Calculated properties

Q: What does LDA give for tetragonal Ti₂Ni₄Pd₅Al (P4/mmm)?
A: The atomic volume is 12.6 Å^3/atom.

Q: What does r2SCAN give for rock-salt zirconium monocarbide?
A: The ΔEf is -1.00 eV atom⁻¹.
Experiment gives it a formation enthalpy of -48.5 kcal/mol (298 K).

Q: What does HSE06 give for triclinic S₆O₁₇ (P1)?
A: The calculated band-gap energy is 4.51 eV.

Q: What does r2SCAN+rVV10 give for pyrochlore lanthanum cerate?
A: The atomic volume is 15.8 Å^3/atom.

Task: estimate the r2SCAN result for rhombohedral Ti₃W₂N₆ (R3̄m).
Answer: atomic volume 10.4 Å^3/atom

Task: estimate the r2SCAN+rVV10 result for a (110) slab of monoclinic aluminium arsenate (AlAsO₄) (P2/c).
Answer: γ_surf 1.55 J m⁻²

Task: estimate the r2SCAN+D4 result for a monoclinic BiCu₂SbS₄(015) slab (P2₁/m).
Answer: γ_surf 0.45 J m⁻²

Task: estimate the r2SCAN result for a triclinic Mg₁₁BeSnSi₁₁As₂₄(010) slab (P1) (remark: may be polar).
Answer: γ_surf 0.87 J m⁻²

Task: estimate the HSE06 result for monoclinic Al₁₀Si₂O₁₉ (Pm).
Answer: calculated band-gap energy 5.79 eV

Task: estimate the r2SCAN+rVV10 result for monoclinic MgZrNi₃ZnSb₃ (Cm).
Answer: average formation energy E_f for a vacancy set 1.60 eV

Q: What does r2SCAN+rVV10 give for orthorhombic VMn₅Sn₁₀Sb₂ (F222)?
A: The largest local moment is 3.64 μB, the volume magnetization μ0M is 0.13 T and the abs(P(EF)) is 21 %.

Q: What does r2SCAN give for orthorhombic CsCuAu₄ (Cmmm)?
A: The shear modulus G is 24 GPa and the Young modulus is 64 GPa.